First-principles data

crystal & symmetry & functional & energy relative to the C2221 (form 1) structure [meV/atom] \\
\hline
α-SnPbF4 & P4/nmm, No. 129 & DFT (LDA) & -44.13 \\